DFT results

Task: estimate the DFT (r2SCAN) result for HfCuAl₅ (P4/mmm).
Answer: mean Hf Bader volume 16.9 Å³, mean Cu Bader volume 24.9 Å³ and mean Al Bader volume 14.6 Å³

Q: What does DFT (r2SCAN) give for V3W6Cr2 (C2/m)?
A: The mean V Bader volume is 10.7 Å³, the mean W Bader volume is 17.3 Å³ and the mean Cr Bader volume is 12.7 Å³.

Task: estimate the DFT (r2SCAN) result for Sr₄Pd₅PtP₆ (Immm).
Answer: mean Sr Bader volume 17.2 Å³, mean Pd Bader volume 19.7 Å³, mean Pt Bader volume 20.7 Å³ and mean P Bader volume 19.5 Å³

Q: What does r2SCAN+U give for Mg₂Ni(SeO₃)₂Cl₂ (C2/m)?
A: The mean Mg Bader volume is 5.2 Å³, the mean Ni Bader volume is 10.6 Å³, the mean Se Bader volume is 14.3 Å³, the mean Cl Bader volume is 29.5 Å³ and the mean O Bader volume is 14.0 Å³.

Task: estimate the DFT (r2SCAN) result for Au₂Sn (Pnma).
Answer: mean Au Bader volume 21.5 Å³ and mean Sn Bader volume 19.4 Å³

Task: estimate the DFT (r2SCAN) result for Ni₃Zn (C2/m).
Answer: mean Ni Bader volume 11.1 Å³ and mean Zn Bader volume 10.7 Å³

Q: What does DFT (r2SCAN) give for Fe₂Co₃Ir₄ (C2/m)?
A: The mean Fe Bader volume is 10.5 Å³, the mean Co Bader volume is 10.4 Å³ and the mean Ir Bader volume is 15.8 Å³.

Q: What does r2SCAN+U give for CaNiF₄ (I4/mcm)?
A: The mean Ca Bader volume is 11.0 Å³, the mean Ni Bader volume is 9.9 Å³ and the mean F Bader volume is 13.3 Å³.

Q: What does DFT (r2SCAN) give for LaIr2GeP (P4/nmm)?
A: The mean La Bader volume is 19.2 Å³, the mean Ir Bader volume is 20.0 Å³, the mean Ge Bader volume is 14.4 Å³ and the mean P Bader volume is 14.6 Å³.

Q: What does DFT (r2SCAN) give for V₆NiAs (Pm3̄)?
A: The mean V Bader volume is 11.5 Å³, the mean Ni Bader volume is 15.7 Å³ and the mean As Bader volume is 18.5 Å³.

Q: What does r2SCAN+rVV10 give for HgGa₂Br₆ (C2/c)?
A: The mean Hg Bader volume is 35.4 Å³, the mean Ga Bader volume is 13.1 Å³ and the mean Br Bader volume is 38.3 Å³.

Task: estimate the DFT (r2SCAN) result for YNi₃Ga₂ (P6/mmm).
Answer: mean Y Bader volume 15.1 Å³, mean Ni Bader volume 14.4 Å³ and mean Ga Bader volume 14.9 Å³

Q: What does r2SCAN+rVV10 give for Fr₂HgPoS (P2₁/m)?
A: The mean Fr Bader volume is 47.2 Å³, the mean Hg Bader volume is 32.8 Å³, the mean Po Bader volume is 57.5 Å³ and the mean S Bader volume is 37.1 Å³.

Task: estimate the DFT (r2SCAN) result for HfZrMnCo (P4mm).
Answer: mean Hf Bader volume 15.7 Å³, mean Zr Bader volume 15.8 Å³, mean Mn Bader volume 18.9 Å³ and mean Co Bader volume 18.3 Å³

Task: estimate the r2SCAN+rVV10 result for Y₃Ag₃SnSe₈ (R3̄m).
Answer: mean Ag Bader volume 19.4 Å³, mean Y Bader volume 15.2 Å³, mean Sn Bader volume 17.0 Å³ and mean Se Bader volume 31.6 Å³

Task: estimate the DFT (r2SCAN) result for Na₃LiRuO₅ (P1̄).
Answer: mean Na Bader volume 7.7 Å³, mean Li Bader volume 3.2 Å³, mean Ru Bader volume 9.6 Å³ and mean O Bader volume 14.9 Å³

Q: What does DFT (r2SCAN) give for MgNi₃As₂ (C2/m)?
A: The mean Mg Bader volume is 6.0 Å³, the mean Ni Bader volume is 12.9 Å³ and the mean As Bader volume is 19.5 Å³.

Q: What does DFT (r2SCAN) give for VTc2Se4 (P1)?
A: The mean V Bader volume is 9.4 Å³, the mean Tc Bader volume is 14.1 Å³ and the mean Se Bader volume is 27.5 Å³.

Task: estimate the r2SCAN+U+rVV10 result for K₂LiMoCl₆ (R3̄m).
Answer: mean K Bader volume 22.6 Å³, mean Li Bader volume 3.4 Å³, mean Mo Bader volume 13.6 Å³ and mean Cl Bader volume 30.5 Å³

Q: What does DFT (r2SCAN) give for CaZn₂ (P6₃/mmc)?
A: The mean Ca Bader volume is 14.5 Å³ and the mean Zn Bader volume is 21.9 Å³.

Q: What does DFT (r2SCAN) give for LiNpTiS₄ (Imma)?
A: The mean Li Bader volume is 4.1 Å³, the mean Np Bader volume is 19.8 Å³, the mean Ti Bader volume is 9.3 Å³ and the mean S Bader volume is 30.4 Å³.

Task: estimate the DFT (r2SCAN) result for Sc₂CoAuGa₄ (Amm2).
Answer: mean Sc Bader volume 11.5 Å³, mean Co Bader volume 16.3 Å³, mean Au Bader volume 23.9 Å³ and mean Ga Bader volume 17.1 Å³

Q: What does DFT (r2SCAN) give for Mo₃CrB₄ (Imm2)?
A: The mean Mo Bader volume is 12.5 Å³, the mean Cr Bader volume is 9.1 Å³ and the mean B Bader volume is 8.2 Å³.

Task: estimate the r2SCAN+rVV10 result for HgSc₂Se₄ (Fd3̄m).
Answer: mean Hg Bader volume 26.5 Å³, mean Sc Bader volume 10.8 Å³ and mean Se Bader volume 32.5 Å³

Task: estimate the DFT (r2SCAN) result for Y₅HfAs₆ (C2/m).
Answer: mean Y Bader volume 15.4 Å³, mean Hf Bader volume 14.9 Å³ and mean As Bader volume 31.9 Å³

Q: What does DFT (r2SCAN) give for Cs₂TeO₂F₄ (C2/m)?
A: The mean Cs Bader volume is 34.0 Å³, the mean Te Bader volume is 8.6 Å³, the mean O Bader volume is 17.6 Å³ and the mean F Bader volume is 15.6 Å³.

Q: What does DFT (r2SCAN) give for Ni₂AuSi₄ (R3̄m)?
A: The mean Ni Bader volume is 12.9 Å³, the mean Au Bader volume is 21.5 Å³ and the mean Si Bader volume is 12.7 Å³.

Task: estimate the r2SCAN+U result for AgCuAlF₆ (C2/c).
Answer: mean Ag Bader volume 20.3 Å³, mean Cu Bader volume 9.1 Å³, mean Al Bader volume 3.0 Å³ and mean F Bader volume 14.1 Å³

Task: estimate the DFT (r2SCAN) result for Fe₂Ni₂Cu (C2/m).
Answer: mean Fe Bader volume 10.9 Å³, mean Ni Bader volume 11.7 Å³ and mean Cu Bader volume 11.4 Å³

Task: estimate the DFT (r2SCAN) result for Hf2ZrPdCu2Al3 (Amm2).
Answer: mean Hf Bader volume 15.1 Å³, mean Zr Bader volume 14.9 Å³, mean Pd Bader volume 28.4 Å³, mean Cu Bader volume 22.4 Å³ and mean Al Bader volume 10.4 Å³

Q: What does DFT (r2SCAN) give for La₂Fe₂Sn₂C (C2/m)?
A: The mean La Bader volume is 23.0 Å³, the mean Fe Bader volume is 15.6 Å³, the mean Sn Bader volume is 29.7 Å³ and the mean C Bader volume is 14.9 Å³.

Task: estimate the DFT (r2SCAN) result for NaClF₂ (P6₃/mmc).
Answer: mean Na Bader volume 8.8 Å³, mean Cl Bader volume 26.4 Å³ and mean F Bader volume 15.9 Å³